compound; case; theory; remark; result
a-GeSe; reaction Ge-Ge + H2O → Ge-OH + H-Ge of one molecule with one Ge-Ge bond, at the bond giving the lowest saddle point located; rev-vdW-DF2 on r2SCAN+rVV10 geometries; "barely checked against measurements; a learned potential made the glass; probably about 0.2 eV too low, to judge by coupled cluster on molecules"; activation barrier (from the molecule's lowest state beside the bond) 0.30 eV
(101̄0) face of beta-Si₃N₄ carrying 4.5 NH₂ and 4.5 NH groups per square nanometer; etch step (*N)3SiF + HF(g) → (*N)2SiF2 + *NH (HF breaking the Si-N back bond, with a neighbouring group of the surface as the proton's relay), supercell cross-section 1.32 nm²; HSE06-D3(BJ)//r2SCAN+rVV10 with a ωB97M-V cluster correction; r2SCAN+rVV10 missed its lab check on barriers; "activation barrier (from the adsorbed state) 2.18 eV; transition-state energy (relative to the separated reactants) 1.34 eV; reverse barrier 1.67 eV"
OH-terminated amorphous SiO₂ (4.1 OH nm⁻²); "reaction (O)2Zr(NMe2)2* + H2O → (O)2Zr(NMe2)(OH)* + HNMe2 (co-reactant's ligand exchange; following O-H* + Zr(NMe2)4 → O-Zr(NMe2)3* + HNMe2 and then O-H* + O-Zr(NMe2)3* → (O)2Zr(NMe2)2* + HNMe2; the grafted Zr is bonded to two O and one OH of the surface), slab area 1.45 nm² per cell"; HSE06-D3(BJ)//r2SCAN+rVV10; "r2SCAN+rVV10 missed its lab check on barriers; a barrierless path may exist; one patch of a glass that a learned potential made"; "activation barrier (from the adsorbed state) 0.38 eV; transition-state energy (relative to the separated reactants) -0.38 eV; reverse barrier (from the adsorbed products) 1.27 eV; overall barrier (largest rise from any state to a later one, desorption included) 1.13 eV"
GaN (0001) slab carrying 0.75 F per top Ga; ligand transfer F* + Hhfac → hfac* + HF, which hands hfac to a top Ga atom (originally bonded to 3 N and 3 F), 1.40 nm^2 surface supercell; RPBE//r2SCAN+rVV10; "r2SCAN+rVV10 missed its lab check on barriers; a higher saddle may lie on the way; other bonds change too; the polar slab has an unscreened field"; "activation barrier (from the adsorbed state) 0.17 eV; reverse barrier (from the adsorbed products) 0.87 eV; overall barrier (largest rise from any state to a later one, desorption included) 0.73 eV"
Ge(001)-(2×1):H; "reaction SiH3CH3(g) + H* → SiH2CH3* + H2(g) (exchange with a surface group; the two bonds swap partners) at a surface Sn atom next to Ge, periodic surface cell, 2.56 nm²"; ωB97M-V//r2SCAN+rVV10; "not checked against measurements; a lower path may exist"; "activation barrier (from the adsorbed state) 2.45 eV; transition-state energy (relative to the separated reactants) 2.13 eV; reverse barrier (from the adsorbed products) 2.49 eV; overall barrier (largest rise from any state to a later one, desorption included) 2.45 eV"
diamond(001)-2x1, H-covered except at the site; reaction BH3(g) → BH2* + H* (dissociative adsorption) at the two atoms of one dimer (bare C and bare C), periodic surface cell, 1.01 nm²; r2SCAN+rVV10; "this method missed its lab check on barriers; no saddle was found"; activation barrier (from the start of the path) 0.00 eV
Ge(001)-(2×1):H; "reaction SiH3CH3(g) + H* → SiH2CH3* + H2(g) (exchange with a surface group; the two bonds swap partners) at a surface Ge atom, periodic surface cell, 2.56 nm²"; RPBE//r2SCAN+rVV10; not checked against measurements; "activation barrier (from the adsorbed state) 2.28 eV; transition-state energy (relative to the separated reactants) 2.48 eV; reverse barrier (from the adsorbed products) 2.53 eV; overall barrier (largest rise from any state to a later one, desorption included) 2.48 eV"
clean GaAs(110) under −1.5% biaxial strain; "reaction AsH3(g) → AsH2* + H* (dissociative adsorption; AsH2 goes to the Ga atom and H to the As atom) at two bonded surface atoms (bare Ga and bare As), periodic surface cell, 1.31 nm²"; RPBE//r2SCAN+rVV10; r2SCAN+rVV10 missed its lab check on barriers; "activation barrier (from the adsorbed state) 1.11 eV; transition-state energy (relative to the separated reactants) 1.08 eV; reverse barrier 0.64 eV"